At the HSE06 ΔSCF level, a Si atom (bonded to 2 H at 1.48 to 1.49 Å, 1 O at 1.64 Å and 1 Ge at 2.39 Å; bonded to the added H; 0.1 Å into the amorphous SiO2 from the Si0.75Ge0.25/SiO2 interface at the channel's lower face) at interstitial H (charge +1; 1.4 Å into the amorphous SiO2 from the Si0.75Ge0.25/SiO2 interface at the channel's lower face) in a stack of HfO<sub>2</sub>/SiO<sub>2</sub>/strained-Si<sub>0.75</sub>Ge<sub>0.25</sub>(001) stack (Si in-plane lattice parameter) (remark: atoms' shifts narrowly missed their lab check; one small model of the interface; the alloy is an ordered stand-in; not converged with the cell's size; the frozen core made Si's shifts 12% too large in test molecules) shows a Si 2p chemical shift relative to the same atom in the absence of the defect of 0.45 eV. According to r2SCAN ΔSCF on HSE06 geometries, a Si atom (bonded to 1 H at 1.46 Å and 3 O at 1.60 to 1.66 Å; bonded to the added H; 1.4 Å into the amorphous SiO2 from the interface) at interstitial H (charge -1; 1.5 Å into the amorphous SiO2 from the interface) in a stack of HfO<sub>2</sub> (monoclinic, (001) orientation) on SiO<sub>2</sub> (amorphous) (remark: atoms' shifts narrowly missed their lab check; one small model of the interface; atoms move off their sites; the frozen core made Si's shifts 12% too large in test molecules) has a Si 2p chemical shift relative to the same atom in the absence of the defect of -0.97 eV. At the r2SCAN ΔSCF on HSE06 geometries level, a Si atom (bonded to 4 O at 1.59 to 1.64 Å; 4.0 Å from the defect's centre; 2.2 Å into the amorphous SiO2 from the interface) at an O dangling bond (backed by one Si) (charge 0; spin moment 1 μB; 4.2 Å into the amorphous SiO2 from the interface) in a stack of Si(111) with an overlayer of SiO<sub>2</sub> (remark: atoms' shifts narrowly missed their lab check; one small model of the interface; the mean of any spin-split line; atoms move off their sites; the defect has rebonded away from its first site; the frozen core made Si's shifts 12% too large in test molecules; includes this model's interface dipole) shows a Si 2p binding energy minus its mean over interior atoms of the silicon without the defect of 3.92 eV. At the r2SCAN ΔSCF on HSE06 geometries level, a Si atom (bonded to 1 O at 1.64 Å, 2 N at 1.76 to 1.77 Å and 1 C at 1.85 Å; 3.5 Å from the defect's centre; 0.8 Å into the 4H-SiC from the interface) at interstitial H (charge -1; 3.8 Å into the 4H-SiC from the interface) in a stack of nitrided SiO<sub>2</sub> film on a 4H-SiC(11-20) substrate (remark: atoms' shifts narrowly missed their lab check; one small model of the interface; the frozen core made Si's shifts 12% too large in test molecules) shows a Si 2p chemical shift relative to the same atom in the absence of the defect of -0.53 eV. According to HSE06 ΔSCF, a Si atom (bonded to 2 O at 1.57 to 1.67 Å, 1 N at 1.80 Å and 1 Si at 2.37 Å; 1.5 Å from the defect's centre; 1.0 Å into the amorphous SiO2 from the interface at the N face (000-1) of GaN) at an O vacancy (charge 0; 1.3 Å into the amorphous SiO2 from the interface at the N face (000-1) of GaN) in a stack of GaN/SiO<sub>2</sub> heterostructure formed on the polar surfaces of GaN (remark: atoms' shifts narrowly missed their lab check; one small model of the interface; the frozen core made Si's shifts 12% too large in test molecules) has a Si 2p chemical shift relative to the same atom in the absence of the defect of -0.82 eV. At the r2SCAN ΔSCF on HSE06 geometries level, a Si atom (bonded to 4 O at 1.61 to 1.63 Å; 5.2 Å from the defect's centre; 1.4 Å into the amorphous SiO2 from the interface) at interstitial H (charge 0; spin moment 1 μB; 0.9 Å into the amorphous SiO2 from the interface) in a stack of SiO2 on Si0.75Ge0.25(001) strained to Si (remark: atoms' shifts narrowly missed their lab check; one small model of the interface; the alloy is an ordered stand-in; the mean of any spin-split line; the frozen core made Si's shifts 12% too large in test molecules) shows a Si 2p chemical shift relative to the same atom in the absence of the defect of -0.03 eV. According to r2SCAN ΔSCF on HSE06 geometries, a Si atom (bonded to 4 O at 1.56 to 1.66 Å; 3.5 Å from the defect's centre; 0.9 Å into the amorphous SiO2 from the interface) at an O vacancy with 2 Al in place of Hf and Zr beside it (charge +2; 1.2 Å into the orthorhombic Hf0.5Zr0.5O2 from the interface) in a stack of orthorhombic Hf<sub>0.5</sub>Zr<sub>0.5</sub>O<sub>2</sub>(100) film on an amorphous SiO<sub>2</sub> substrate (remark: atoms' shifts narrowly missed their lab check; one small model of the interface; the alloy is an ordered stand-in; the frozen core made Si's shifts 12% too large in test molecules) has a Si 2p core-level shift with respect to the mean binding energy in the interior of a-SiO<sub>2</sub> without the defect of 0.49 eV.